| Formula | System | Functional | Remark | Specific resistance added to the clean boundary's [fΩ m²] | Specific resistance [fΩ m²] | Mean electron reflection probability (incident from the (111) grain) [%] | Mean electron reflection probability (incident from the (-1-15) grain) [%] | Landauer conductance per area [×10¹⁵ S/m²] |
|---|---|---|---|---|---|---|---|---|
| Ag at the Σ9 (111)/(-1-15)[1-10] asymmetric tilt grain boundary in fcc Cu | substituting for Cu, 3.01 solute atoms per nm² | r2SCAN + Landauer transport | this method missed its lab check on pure metals' clean boundaries; a lower structure may exist; may not be converged | 0.013 | 0.156 | 14.4 | 15.4 | 0.9556 |